Calculated properties

## splitting of adsorbed SiHI2 into adsorbed SiHI and one iodine adatom on the silicon-terminated (210) face of TiSi (axis lengths b < c < a)
rev-vdW-DF2 results
remark: this method missed its lab check; a bond is so stretched that an adsorbate may be little more than its pieces; the path may not begin at the reactant's pose
activation barrier from the adsorbed reactant: 0.11 eV

## otherwise clean Si(001)-(2×1) surface, reaction Cl* + H* → HCl(g) (recombinative desorption) at facing atoms of two dimer rows (Ge-Cl and Ge-H), A = 2.36 nm² per surface cell
rev-vdW-DF2//r²SCAN+rVV10 results
remark: r2SCAN+rVV10 missed its lab check on barriers; a state with two lone dangling bonds may have a lower, spin-polarized form
activation barrier: 1.02 eV
reverse barrier (from the adsorbed products): 0.10 eV
overall barrier (largest rise from any state to a later one, desorption included): 1.30 eV

## a-InGaZnO4 cooled at a rate of 3 × 10¹² K/s, O atom (bonded to 2 In and 2 Ga; to 2 In and 1 Ga without the defect; 3.41 Å from the defect) at interstitial H (charge -1; as a hydroxyl; nearest metals Ga at 2.4 Å, In at 2.5 Å, Zn at 2.6 Å, In at 2.6 Å and Ga at 3.5 Å)
DFT-r2SCAN results
remark: not checked against measurements; a learned potential made the glass; metals trap two of the electrons, and in HSE06 such forms are almost never as stable as charge +1; includes a lasting rearrangement of the glass; without the cell's charged background, about 0.2 eV higher per unit of positive charge; with the core hole its sign may differ
initial-state O 1s binding-energy shift (relative to its element's mean in the defect-free film): 1.07 eV
initial-state O 1s binding-energy shift (relative to the same atom without the defect): 1.21 eV

## the gas-phase reaction CrF4 → CrF3 + F
PBE0-D3(BJ) results
bond dissociation enthalpy at 298 K: 357.8 kJ/mol
reaction entropy at 298 K and 1 bar: 148 J/(mol K)